Computed values

1. short-circuited Pd(001)/KNbO3(001)/Pd(001) capacitor with a tetragonal P4mm film, 17 cation planes thick, ending in KO, fcc Pd strained to fit the film, abrupt single-domain model: PBEsol on r2SCAN+rVV10 geometries (remark: the same calculation in r2SCAN+rVV10 missed its lab check; includes any change in the interface's bonding) change in the interfacial barrier E_C − E_F on ferroelectric switching (P away from minus toward the electrode) 0.67 eV
2. w-AlN with 50% Sc on the cation sublattice, ordered as complete columns parallel to c, Al24Sc24N48 periodic cell, no epitaxial constraint, relaxed lattice: r2SCAN (remark: the same calculation in r2SCAN+rVV10 missed its lab check; functionals disagree widely) electromechanical coupling factor kt² 35.0 %
3. a-SiO2 functionalized with OH at 4.1 groups/nm², C atom (in a molecule with no bond to the surface; bonded to 3 C and Ru; one of 3 alike) of intact adsorbed (2,4-dimethylpentadienyl)(ethylcyclopentadienyl)ruthenium, θ = 0.69 nm⁻²: r2SCAN ΔSCF on r2SCAN+rVV10 geometries (remark: its lab check passed, but had no case like this; one small patch, and a learned potential made the glass; the surface is metastable, as it has a lower form) binding energy E_b of the carbon 1s level with respect to the vacuum level of the surface without adsorbates (calibrated to one measured line) 290.39 eV
4. isolated Ir adatom on Ir(111) with 0.25 ML of In substituted into the surface layer: transition-state theory on r2SCAN+rVV10 (remark: not checked against measurements; the added element's arrangement is assumed) hopping rate per path in the easiest direction at 25 °C 1.8e-05 s⁻¹, hopping rate per path in the easiest direction at 100 °C 0.044 s⁻¹, hopping rate per path in the easiest direction at 250 °C 320 s⁻¹, hopping rate per path in the easiest direction at 400 °C 43000 s⁻¹
5. an adlayer of atomic Br on Rh(111), 1.01 nm² cell: rev-vdW-DF2 (remark: lies above a mixture of thinner and denser layers in rev-vdW-DF2) work function at a coverage of 9.9 per nm² 5.33 eV, mean net charge per adsorbate from Bader analysis, coverage 9.9 per nm² -0.19 e
6. β-Si3N4(0001), surface coverage 6.0 NH2 nm⁻² and 6.0 NH nm⁻², reaction N-H* + MoF6 → N-MoF5* + HF (first ligand exchange), lateral cell area of 1.50 nm²: HSE06-D3(BJ)//r2SCAN+rVV10 (remark: r2SCAN+rVV10 missed its lab check on barriers; a lower path may exist) activation energy from the adsorbed state 1.17 eV, TS energy vs. separated reactants 0.12 eV, ΔE‡_overall, largest rise from any state to a subsequent one, desorption step included 1.17 eV
7. F⁻-induced rupture of the Si–Si bond in the model SiGe cluster Si(GeH3)(SiH3)(OH)-SiH3 in water, associative pathway, 3 additional explicit waters, etchant concentration 1 mol/L: PBE0-D3(BJ)/SMD//B3LYP-D4 (remark: this method missed its lab check; in ωB97M-V/SMD it lies below a neighboring minimum, so is no barrier from that side) free energy of the H-transfer transition state TS3 relative to the isolated reactants at 25 °C 55.1 kJ mol⁻¹
8. clean alpha-Al2O3 (0001), band of the torsion of CH3 bonded to Si (2 modes per cell) at the reacting site after the step SiMe3(NMe2) → SiMe3* + NMe2*, A_cell = 1.4 nm²: PBEsol (remark: such values missed their lab check in r2SCAN+rVV10; the product may have lower forms) ω_harm (intensity-weighted mean) 289 cm-1
9. aqueous cleavage of the Si-O bond of SiF2-O in the ring SiF2O(SiH2O)3 (a cluster model of SiO2) by acid hydrolysis with H3O⁺, associative pathway, 3 additional explicit waters, etchant concentration 1 mol/L: LC-ωPBE-D3(BJ)/SMD//B3LYP-D4 (remark: this method missed its lab check; probably too high, as the hydronium must stay beside the bond) free energy of activation ΔG_act (25 °C, max. rise from reactants or any prior minimum) 79.5 kJ mol⁻¹, log10 of the per-bond transition state theory rate in s⁻¹ at 25 °C in 1 M etchant -1.1
10. TiO2 in the anatase structure, strained (001) film, lattice-matched in plane to LaNiO3, I41/amd structure: r2SCAN+rVV10 (remark: not checked against measurements) average Ti–ligand bond length 1.951 Å, shortest Ti–X bond (X = any bonded atom) 1.941 Å, effective coordination number (ECoN) of Ti 6, max. Ti displacement from ideal site 0.00 Å, max. O displacement from ideal site 0.01 Å
11. clean Cu(100), reaction MoO2Cl2 → MoO2Cl* + Cl* (dissociative adsorption), lateral cell area of 1.01 nm²: RPBE//r2SCAN+rVV10 (remark: not checked against measurements) adsorption energy before reaction (negative if bound) 0.03 eV, reaction energy relative to the separated reactants 0.02 eV, reaction energy ΔE, separated reactants → product, at the most favorable site found -0.27 eV
12. the gas-phase dissociation InHCl → InCl + H: PBE0-D3(BJ)//ωB97X-D3(BJ) (remark: not checked against measurements) bond cleavage energy at 0 K 0.78 eV
13. amorphous In-Ga-Zn oxide (In:Ga:Zn = 2:3:1), Zn atom (bonded to 5 O at 1.94 to 2.15 Å), defect-free, quenched sample 1: HSE06 on r2SCAN geometries (remark: such values missed their lab check; a learned potential made the glass) QCC C_Q for Zn-67 -15.3 MHz
14. SF6/(2×2)-O/Ru(0001) with a quarter monolayer of hcp-site O, molecular adsorption, coverage 0.99 nm⁻²: r2SCAN+rVV10 (remark: at best metastable, as a reacted form is lower in r2SCAN+rVV10) deformation energy of the surface 0.00 eV, adsorbate strain energy (distortion/interaction analysis) 0.02 eV, interaction energy between the deformed adsorbate and the deformed surface -0.41 eV, E_ads,nl (nonlocal dispersion part of the adsorption energy) -0.30 eV
15. Si(100)-(2×1) slab fully H-capped at the dimers, one H per dimer atom, etch step (*Si)2(*SiH)SiF + HF(g) → (*Si)(*SiH)SiF2 + *SiH (HF breaking the Si-Si back bond), A = 1.18 nm² per surface cell: r2SCAN+rVV10 (remark: not checked against measurements) adsorption energy before reaction (negative if bound) -0.39 eV, reaction energy from the separated reactants to the product -0.87 eV
16. HF-dosed hydroxylated m-ZrO2(-111), 4.5 bridging OH/nm² before dosing and 1.5 HF/nm² adsorbed, A = 1.33 nm² per surface cell: r2SCAN+rVV10 (remark: a rebuilt layer, which a real surface needn't reach; from a provisional projection) initial mean ICOHP of intact Zr–O backbonds, surface Zr later bonded to 1 added F -3.87 eV, average Zr-O back-bond ICOHP after surface modification (unbroken bonds, surface Zr with 1 added F) -3.88 eV
17. Pt2Si3 [P63/mmc], r2SCAN structure: LAK a-axis ρ₀λ figure of merit in the constant-mean-free-path approximation 11.7 ×10⁻¹⁶ Ω m², product of bulk resistivity and electron mean free path for current along c, with constant mean free path 18.9 ×10⁻¹⁶ Ω m², ρ·λ (constant-MFP model, with ρ taken as 3/Tr σ) 13.4 ×10⁻¹⁶ Ω m²
18. OH⁻-mediated Si–O bond scission in aqueous SiF3-OSi(CH3)3 (a molecular model of a silylated oxide or low-dielectric-constant film), associative pathway, 3 additional explicit waters, etchant concentration 1 mol/L: ωB97M-V/C-PCM//B3LYP-D4 (remark: this method missed its lab check) ΔG of the product complex vs. separated reactants (25 °C) -57.9 kJ mol⁻¹
19. Ni adatom on free-standing 1H-MoSe2 monolayer with a Mo monovacancy: RPBE on r2SCAN+rVV10 geometries (remark: the same calculation in r2SCAN+rVV10 missed its lab check) E_bind at the most favourable binding site, free-atom reference, positive when bound 6.19 eV, E_TS − E_free atom for penetration through the sheet -6.03 eV, energy change from an adatom on the pristine sheet to the most stable site -3.93 eV, energy of the penetration transition state referenced to the adatom on the pristine sheet -3.77 eV
20. gas-phase dissociative electron attachment e⁻ + SiMe2(OSiMe3)2 → (CH3)3SiOSi(CH3)OSi(CH3)3⁻ + CH3, parent molecule: octamethyltrisiloxane: B2GP-PLYP-D3(BJ)//ωB97X-D3(BJ) (remark: not checked against measurements) thermochemical reaction threshold ΔE(0 K) 2.81 eV
21. the gas-phase reaction Y(OH)3 → Y(OH)2 + OH: a collision-limit estimate on PBE0-D3(BJ) (remark: not checked against measurements) log10 of the upper limit to the high-pressure-limit rate constant (s⁻¹) at 200 °C -37.1, log10 of the upper limit to the high-pressure-limit rate constant (s⁻¹) at 300 °C -27.5, log10 of the upper limit to the high-pressure-limit rate constant (s⁻¹) at 400 °C -20.8
22. gas-phase dissociation NMe2Pr → nPr + NMe2, parent molecule: N,N-dimethylpropylamine: PBE0-D3(BJ)//ωB97X-D3(BJ) (remark: not checked against measurements) bond cleavage energy at 0 K 3.12 eV
23. HF(ads) → F(ads) + H(ads) on Mo(110) with 7.1 F atoms per nm² preadsorbed, lateral cell area: 1.12 nm²: r2SCAN+rVV10//rev-vdW-DF2 (remark: the same calculation in rev-vdW-DF2 missed its lab check on clean surfaces' barriers) transition-state energy relative to that on the clean surface, both referenced to the gas phase 0.28 eV
24. RuF2Cl + F⁺ + 2e⁻ channel in the electron ionization of gas-phase RuF3Cl: r2SCAN-D4//ωB97X-D3(BJ) (remark: not checked against measurements; a ground state's spin is unsure) thermochemical reaction threshold ΔE(0 K) 21.17 eV